DFT results

Q: What does DFT (r2SCAN) give for LaIrSn (Pnma)?
A: The magnetization M is 0.00 μB/atom.

Task: estimate the DFT-PBE result for cubic antiperovskite Sr3SnO.
Answer: D_calc 4.77 g/cc, decomposition energy ΔE_d (compound minus competing phases) -44 meV per atom, cohesive energy per atom 3.73 eV/atom and electronic density of states at the Fermi level N(E_F) 0.01 per eV per atom
When it is measured, the density is 4.78 g/cm³ (perovskite type).